Calculated properties

4H-SiC [P6<sub>3</sub>mc, hexagonal], Ge-vacancy pair (Ge<sub>Si</sub>–V<sub>C</sub>), minimum-energy configuration at every charge state by HSE06 hybrid DFT (remark: not checked against measurements) -> relaxation volume at charge +1, Fermi level at the top of the valence band 1.0 Å³, relaxation volume for q = +1, E<sub>F</sub> at the CBM 1.4 Å³, ∂E^f/∂ε<sub>biax</sub>, (001) plane, tensile ε > 0, q = +1, E<sub>F</sub> = VBM -38 meV/%, strain derivative of the defect formation energy for uniaxial stress along [100] (tensile strain positive), charge state +1, E<sub>F</sub> at the VBM, minimum over defect orientations -34 meV/%, strain coefficient of the formation energy (tension positive) for uniaxial loading along [100] with free lateral relaxation, most positive over orientations, charge +1, Fermi level at E<sub>V</sub> 22 meV/%